1. AlCrAsO6 (space group #163): r2SCAN+U width of the photon-energy range with hyperbolic dispersion 0.19 eV, mean ε2 over 800–2500 nm (interband only, no Drude term) 3.3
2. ThCr2Si2-type LaNi2As2: r2SCAN meta-GGA centre of gravity of the occupied As 4s states with respect to the Fermi energy -11.94 eV, 4p-projected electron count per As site in the occupied bands 3.6, centre of gravity of the occupied As 4p states with respect to the Fermi energy -4.30 eV
3. CaYbC2Br (space group P-1): r2SCAN meta-GGA interband contribution to ε_2 at 0.5 eV 7.5, interband contribution to ε_2 at 0.75 eV 15, interband contribution to ε_2 at 1 eV 8.0, interband contribution to ε_2 at 1.25 eV 5.7, interband contribution to ε_2 at 1.5 eV 3.9, interband contribution to ε_2 at 2 eV 1.7
4. Cs2TlIrBr6 (space group #225): HSE06 hybrid DFT theoretical min. direct gap 2.84 eV, theoretical E_gap with SO coupling 2.34 eV, theoretical lowest direct energy gap with spin–orbit effects 2.48 eV
5. YVRu2 (space group #123): r2SCAN meta-GGA Y 4d partial density of states at the Fermi level per eV per Y atom 0.45, V 3d partial density of states at the Fermi level per eV per V atom 0.93, Ru 4d partial density of states at the Fermi level per eV per Ru atom 0.46
6. AlV2Te4 (space group Fd-3m): r2SCAN+rVV10 net magnetic moment μ 0.7 μ_B/atom
7. Y2Rh2Al (space group #71): r2SCAN meta-GGA average Bader volume per Y atom 15.8 Å3, average Bader volume per Rh atom 28.4 Å3, average Bader volume per Al atom 12.0 Å3
8. HfZrC (space group #12): r2SCAN meta-GGA unscreened free-carrier plasma energy ħω_p 3.45 eV, lowest bare plasma energy over all polarisations 2.48 eV, first (lowest) plasmon energy 16.70 eV, solar absorptance at zero transmittance 53 %, visible light transmittance of a 10 nm film 44 %, width of the photon-energy range with hyperbolic dispersion 0.00 eV
9. Nb6MnRu (space group I4/mmm), 99Ru Mössbauer spectrum: r2SCAN meta-GGA Ru isomer shift δ (vs. Ru metal) 0.15 mm/s, e²qQ for Ru -0.52 mm/s, V_zz(Ru) -6.77 ×10²¹ V/m², (V_xx − V_yy)/V_zz at the Ru site 0.00
10. TiTaP (space group Pnma): r2SCAN meta-GGA minimum tantalum–phosphorus bond distance d_min 2.49 angstrom, minimum titanium–phosphorus bond distance d_min 2.58 angstrom
11. C16H12N6O2 (space group #14): r2SCAN+rVV10 energy above the hull (EAH) 301 meV atom⁻¹, cohesive energy of the solid 5.17 eV atom⁻¹, mass per unit volume 1.57 g cm⁻³
12. MnPaNpO6 (space group C2/c): r2SCAN+U size of the spin moment per manganese atom with spin-orbit interaction included 4.24 μB, size of the spin moment per neptunium atom with spin-orbit interaction included 1.68 μB, net spin moment μ_S from a spin-orbit calculation 6.86 μB per formula unit
13. Ca6RhSb2 (space group #189): r2SCAN+rVV10 size of the spin moment per rhodium atom with spin-orbit interaction included 0.18 μB, net spin moment μ_S from a spin-orbit calculation 1.57 μB per formula unit
14. Sc3Ir2Pd (space group P4/mmm): r2SCAN meta-GGA total DOS at the Fermi energy calculated with SOC 0.36 per eV per atom
15. Ca2AgSn (space group #123): r2SCAN meta-GGA elastic shear modulus 25.3 GPa, Young's modulus E 63.5 GPa, ν 0.25, mass per unit volume 4.79 g cm⁻³, bulk modulus B 43.1 GPa, universal anisotropic index 0.66
16. AgCuO2 (space group P2/m): r2SCAN+U 4d-projected electron count per Ag site in the occupied bands 9.5, centre of gravity of the occupied Ag 4d states with respect to the Fermi energy -3.97 eV, 3d-projected electron count per Cu site in the occupied bands 9.2, centre of gravity of the occupied Cu 3d states with respect to the Fermi energy -4.32 eV, 2p-projected electron count per O site in the occupied bands 5.0, centre of gravity of the occupied O 2p states with respect to the Fermi energy -4.16 eV